Simulation summary

Na$_3$PS$_2$Se$_2$ [P2$_1$, #4] / PET-OMAD-S (machine-learned potential) / formation energy: -0.82 eV per atom
Pd$_3$TaTi$_2$SiGe$_2$ [Pm, #6] / DFT-PBE / density of states within about 0.4 eV of the Fermi level: 0.586 states/eV per atom
Hf$_4$S$_2$Se$_3$Te$_3$ [P3m1, #156], neutral vacancy on the Te sublattice (V$_\text{Te}$) (site 2 of 3), cell size N$_{atoms}$ = 36 / PBE+D3(BJ) / density of states within about 0.4 eV of the Fermi level: 0.308 states/eV per atom
In4TeSe2S [Cm], sheet, 2 layers / r2SCAN+D3(BJ) / mean distance to the nearest neighbour: 2.629 Å / height between the outermost atoms: 14.12 Å / mean spacing of the layers: 8.581 Å
InGaS2, Ge substituting for Ga in a sheet, 11.1% Ge / hybrid DFT (HSE06) (remark: doubtful) / ionization energy: 5.20 eV
Li$_4$SiO$_4$ [Cmcm, #63] / MS2 (remark: doubtful: it includes the strain energy of another functional's geometry) / formation energy: -2.34 eV per atom; vs measured: Li4SiO4 (P21/m): formation enthalpy -552.5 kcal/mol, or -2.6621 eV/atom (298 K, crystalline, from the elements)
rutile GeO$_2$ [P4$_2$/mnm, #136], (100) slab, film 11.0 angstroms in thickness / DFT (LDA) / electron affinity: 6.50 eV
BaSi, (100)-cut slab, ~8 Å thick, outermost Ba replaced by Y / DFT-PBEsol / density of states within about 0.2 eV of the Fermi level: 1.083 states/eV per atom
AlIn$_2$Sc$_2$N$_5$ [C2/m, #12], (100) slab, film 18.3 angstroms in thickness / DFT (r2SCAN) / mean distance to the nearest neighbour: 2.149 Å / distance between the film's outermost nuclei: 17.39 Å / shortest distance between two atoms: 1.877 Å
Ta$_2$ScYO$_8$ [P2, #3], substitutional Hf impurity at the Sc site (Hf$_\text{Sc}$), sublattice concentration 1/4 / hybrid DFT (HSE06) / theoretical widest gap near the Fermi level: 5.527 eV / theoretical gap between filled and empty levels: 0.000 eV / net spin moment of the cell: 1 μB / largest spin moment on one atom: 0.103 μB
Pb$_2$SeTe [P$\bar{1}$, #2], (001) slab, film 14.5 angstroms in thickness / DFT (r2SCAN) / surface energy: 0.32 J/m²
Sb2SeTe2 [R3m], sheet, 2 layers / r2SCAN+D3(BJ) / cleavage energy: 0.39 J/m²
PbF$_4$ [I4/mmm, #139] / DFT (LDA) (remark: doubtful) / hole mass (harmonic mean over directions): 3.433 m_e
SnCu$_3$ [P6$_3$/mmc, #194] / DFT-PBE / density of states within about 0.2 eV of the Fermi level: 0.266 states/eV per atom
NbTaY$_2$O$_8$ [C2, #5] / DFT-PBEsol / lattice constant a: 6.963 Å / lattice constant b: 10.90 Å / lattice constant c: 5.047 Å
TaAgS$_3$ [Cmcm, #63], substitutional P impurity at the S site (P$_\text{S}$) (4-fold site), doped with 16.7% phosphorus / DFT-PBE / lattice constant a: 3.323 Å / lattice constant b: 14.58 Å / lattice constant c: 7.736 Å / mean distance from the doped site to its 4 nearest neighbours: 2.522 Å / change in volume per atom: -0.786 %
NaBiAsBr [R3m], neutral Bi vacancy, 28-atom cell / r2SCAN+D3(BJ) (remark: doubtful: the moment doesn't fit the electron count, so bands are partly filled on this k-mesh) / net spin moment of the cell: 2.899 μB / largest spin moment on one atom: 0.352 μB
SnSiO$_4$ [P$\bar{4}$2$_1$m, #113], (100) slab, film 6.8 angstroms in thickness / HSE06@PBE / theoretical smallest direct gap: 3.707 eV
ZrHfSe$_3$Te [P3m1, #156], substitutional Sb impurity at the Te site (Sb$_\text{Te}$), sublattice concentration 1/4 / rSCAN / density of states within about 0.4 eV of the Fermi level: 0.192 states/eV per atom
corundum-type In2O3 [R-3c], (0001) surface, 7.3 Å film / SevenNet-0+D3(BJ) (machine-learned potential) / surface energy: 1.23 J/m²
Cd$_5$MgSSe$_2$Te$_3$ [Cm, #8] / DFT-PBE / electron effective mass: 0.08 electron masses
CdPbSSe [R3m, #160], neutral S on the Se site (S$_\text{Se}$), 28-atom cell, chemical potentials of the pure elements / MACE-MPA-0 (machine-learned potential) (remark: doubtful: it includes the strain energy of another functional's geometry) / formation energy: -0.05 eV
Zr2O2STe [P21], (100) surface, 17.4 Å film / DFT (LDA) / electron affinity: 4.56 eV
rock-salt TiN, (110) slab, film 4.5 angstroms in thickness / MEAM (force field) / surface energy: 2.63 J/m²